Computed values

CoBeB (P-62m) | DFT (r2SCAN) | average volume per atom 8 Å³/atom
Ca2Nb2O7 (P21) | DFT (r2SCAN) | rigidity modulus 68 GPa | elastic modulus 172 GPa
InNb<sub>2</sub>Zr<sub>2</sub> (P4/mmm) | DFT (r2SCAN) | average volume per atom 21 Å³/atom
Pt<sub>6</sub>Co<sub>7</sub> (R-3m), (20-25) slab | DFT (r2SCAN) | work function 4.9 eV
Sn<sub>2</sub>BaO<sub>5</sub> (Pbam) | hybrid DFT (HSE06) | theoretical min. direct gap 3.54 eV | mass density 6.33 g/cm3 | energy above the convex hull of competing phases 37 meV/atom
VOF (Pnma), temperature: 300 | Boltzmann equation in PET-OMat, on a structure that the potential relaxed and DFT didn't | ratio of coherences' conductivity κ<sub>C</sub> to total lattice thermal conductivity at room temperature (Boltzmann equation, machine-learned force field) 4.78 % | four-phonon scattering fraction for heat-carrying phonons at room temperature (BTE, MLIP) 5.4 % | phonon mean-free-path at a normalised accumulated thermal conductivity of 0.5 at room temperature (Peierls–Boltzmann equation, ML interatomic potential) 21.3 nm | κ<sub>lat</sub> (a axis, 300 K, MLIP-BTE) 6.05 W m-1 K-1 | BTE-calculated LTC along the b axis at room temperature using a machine-learning force field (MLFF) 19.58 W m-1 K-1 | lattice thermal conductivity κ<sub>L</sub> in the c direction at room temperature from the phonon BTE with a machine learning interatomic potential 5.65 W m-1 K-1
Pd<sub>3</sub>Li<sub>2</sub>B (P4<sub>1</sub>32) | DFT (r2SCAN) | mass density 7.36 g/cm3 | energy above the convex hull of competing phases -61 meV/atom | atomization energy per atom 4.06 eV/atom | Fermi-level density of states 0.36 per eV per atom
Na12MgZn12In4Ge16 (I-43m), (211) surface | DFT (r2SCAN) | specific surface energy 0.3 J m⁻²
KNaMo2O4 (C2/m) | r2SCAN+U | E<sub>form</sub> -1.9 eV/atom
Nb<sub>3</sub>Ta<sub>5</sub>Al<sub>8</sub>Na<sub>16</sub>O<sub>40</sub> (P1) | DFT (r2SCAN) | average volume per atom 12 Å³/atom
thortveitite (Sc<sub>2</sub>Si<sub>2</sub>O<sub>7</sub>) (C2/m) | r2SCAN+rVV10 | mass density 3.41 g/cm3 | energy above the convex hull of competing phases -34 meV/atom | atomization energy per atom 6.95 eV/atom [lab value: density 3.39 g/cm³]
BeMgO<sub>2</sub> (I-42d), (110) slab | r2SCAN+rVV10 | ionisation energy 6.1 eV
ScCsBr<sub>4</sub> (P2<sub>1</sub>/c), temperature: 300 | Boltzmann equation in r2SCAN | mean phonon Γ/ω at room temperature (r2SCAN BTE) 9.68 %
MoAsTe<sub>2</sub> (P-3m1) | r2SCAN+rVV10 | magnetic moment 0.0 μB/atom
Tm<sub>3</sub>S<sub>4</sub> (Pmmm), (001) slab | r2SCAN+rVV10 | specific surface energy 0.8 J m⁻²
MgNb6In (Pm-3) | DFT (r2SCAN) | magnetic moment 0.0 μB/atom